Q: What does r2SCAN+rVV10 give for Cd4PoSe3 (space group Pmm2)?
A: The formation energy from the elements is -0.60 eV atom⁻¹.

Task: estimate the DFT (r2SCAN) result for PtPdRh (space group Pmmn).
Answer: d_NN(Rh–Pt) 2.68 Å and nearest-neighbour Pd–Pd distance 2.73 Å

Task: estimate the DFT (r2SCAN) result for Pd3Co (space group P4/mmm).
Answer: mean Bader effective charge Q_B of Co 0.49 e and mean Bader effective charge Q_B of Pd -0.16 e

Task: estimate the DFT (r2SCAN) result for Pd21Sr2As6 (space group Fm-3m).
Answer: formation energy from the elements -0.48 eV atom⁻¹